First-principles data

According to DFT (PBEsol), GaSb (F-43m) (in biaxial tension in (110), equal strains in the plane, free along its normal) has a mean in-plane Cauchy stress at a biaxial strain of 0.8% of 0.87 GPa, a mean in-plane Cauchy stress at a biaxial strain of 2% of 2.09 GPa, a mean in-plane Cauchy stress at a biaxial strain of 4% of 3.88 GPa, a mean in-plane Cauchy stress at a biaxial strain of 6% of 5.39 GPa, a mean in-plane Cauchy stress at a biaxial strain of 8% of 6.56 GPa and a mean in-plane Cauchy stress at a biaxial strain of 10% of 7.42 GPa.
According to r2SCAN meta-GGA, scandium trialuminide (Pm-3m) (L12 structure, in biaxial tension in (100), equal strains in the plane, free along its normal) (remark: past the first instability in r2SCAN) has a mean in-plane Cauchy stress at a biaxial strain of 10% of 12.4 GPa, a mean in-plane Cauchy stress at a biaxial strain of 10.5% of 12.3 GPa, a mean in-plane Cauchy stress at a biaxial strain of 11% of 9.81 GPa and a mean in-plane Cauchy stress at a biaxial strain of 12% of 8.08 GPa.
At the r2SCAN meta-GGA level, zirconium mononitride (Fm-3m) (in biaxial tension in (110), equal strains in the plane, free along its normal) shows a mean in-plane Cauchy stress at a biaxial strain of 0.8% of 3.91 GPa, a mean in-plane Cauchy stress at a biaxial strain of 2% of 9.34 GPa, a mean in-plane Cauchy stress at a biaxial strain of 4% of 17.8 GPa, a mean in-plane Cauchy stress at a biaxial strain of 6% of 25.3 GPa and a mean in-plane Cauchy stress at a biaxial strain of 8% of 31.5 GPa.